Calculated properties

| Formula | Symmetry | Theory | Result |
|---|---|---|---|
| BaSe2S | Cc, No. 9 | r2SCAN+rVV10 | energy above the convex hull 178 meV atom⁻¹; cohesive energy Ec 3.79 eV per atom; D_calc 4.16 g/cm3 |
| Sc2S3 | C2/m, No. 12 | r2SCAN shifted to the HSE06 gap | calculated E_onset − Eg 0.97 eV; direct optical absorption onset E_onset at 10 μm⁻¹ 3.17 eV; α_direct at λ = 589 nm 0.00 per μm; η_max of an ideal 0.5 μm thick solar cell (direct transitions only) 5.1 % |
| NaNpI4 | C2/m, No. 12 | r2SCAN+rVV10 | volume 41 Å^3/atom |
| cubic Na3SbSe4 | - | r2SCAN+rVV10 | 5s-projected electron count per Sb site in the occupied bands 1.4; mean energy of the filled antimony 5s states measured from the valence band edge -10.28 eV; 5p-projected electron count per Sb site in the occupied bands 2.7; 4p-projected electron count per Se site in the occupied bands 4.8; mean energy of the filled selenium 4p states measured from the valence band edge -1.78 eV |
| KPt4Ge4 | I422, No. 97 | DFT-r2SCAN | mean imaginary part of the interband dielectric function from 800 to 2500 nm 11 |
| LaY2In9 | P4/mmm, No. 123 | DFT-r2SCAN | bare conduction-electron plasma energy Ep 5.53 eV; lowest volume plasmon energy Ep 12.03 eV; plasmonic quality factor −ε1/ε2 at 633 nm 0.67; absorptance averaged over the solar spectrum in the opaque limit 29 %; visible transmittance T_vis at a film thickness of 10 nm 18 %; energy width ΔE of the hyperbolic window 0.00 eV |
| Ca2AuZn2 | C2/m | DFT-r2SCAN | mean Bader atomic volume of calcium 15.5 Å³; mean Bader atomic volume of gold 31.7 Å³; mean Bader atomic volume of zinc 26.6 Å³ |
| MgPd5Au2 | Pbam, No. 55 | DFT-HSE06 | calculated E_gap 0.0 eV |